Compound	Space group	Case	Method	Remark	Formation energy [eV]
tetragonal GeS2	I-42d	neutral interstitial Xe atom (Xe(i)), Ge-rich case, periodic cell with 30 atoms	vdW-DF-cx	doubtful: it includes the strain energy of another functional's geometry	3.06
monoclinic Al4As8Ga3In	Pm	neutral In-site vacancy (VIn), 64-atom supercell, referenced to the pure elements	r²SCAN+D4	doubtful: it includes the strain energy of another functional's geometry	3.61
rhombohedral Co3Te4	R-3m	neutral Co-site vacancy (VCo) (next to 6 Te), Co-rich case, periodic cell with 28 atoms	rVV10	-	1.31
Ru2Co3NiAl6	Pmmm	neutral Ni-on-Ru antisite, 24-atom cell, from the pure elements	SevenNet-0 (machine-learned potential)	-	0.16
orthorhombic Cd3PbSeTe3	Pmm2	neutral Te antisite on the Se site (TeSe), 32-atom supercell, referenced to the pure elements	HSE06 hybrid DFT	-	0.38
MgFeAlO4	Imma	neutral Mg vacancy, 28-atom cell, from the pure elements	DFT (PBEsol)	-	7.11
YScAlInN4	P2/m	neutral Sc-on-Al antisite, 32-atom cell, from the pure elements	MACE-MPA-0+D3(BJ) (machine-learned potential)	-	-1.79
PtPdNi2	P4/mmm	neutral Ni vacancy, 32-atom cell, from the pure elements	MACE-MPA-0 (machine-learned potential)	-	1.10